The aluminum recoil atom in AlAs (F-43m) (4-fold coordinated by As, 144 atoms in the cell, 0 K, knock-on direction ≈3° from [-1-1-1] and 68° from an outward bond vector, As atom 4.2 Å ahead and 2.1 Å off that line, one run with recoil energy 9.09 eV) was studied in DFT (r2SCAN) (remark: not checked against measurements), where its highest potential energy of any trajectory frame, referenced to the ideal crystal equals 7.99 eV. The nitrogen recoil atom in N2OSi2 (sinoite, lattice axes ordered c < b < a, site with 3 bonds to Si, 200-atom cell, 0 K, primary knock-on directed roughly 3° off [001], 63° from the nearest bond direction, line passing 0.2 Å from the N atom 4.8 Å ahead, single MD trajectory, recoil energy 61.6 eV) was studied in PBEsol on r2SCAN geometries (remark: not checked against measurements), where its highest potential energy of any trajectory frame, referenced to the ideal crystal equals 43.33 eV.